Simulation summary

At the r2SCAN meta-GGA level, the ZrOsB (20-21) surface (P-62m) shows a surface energy of 2.90 J/m2.

According to r2SCAN meta-GGA, the Mg$_3$Ta$_4$O$_{12}$F$_2$ (010) surface (P2$_1$/c) has a surface energy of 1.26 J/m2.

According to r²SCAN+rVV10, the TlBi$_{15}$O$_8$F$_{32}$ (1-11) surface (P1) (remark: may be polar) has a surface energy of 0.60 J/m2.

At the r2SCAN meta-GGA level, YMnB$_2$ (Pnma) shows a net magnetic moment of 0.00 μB/atom.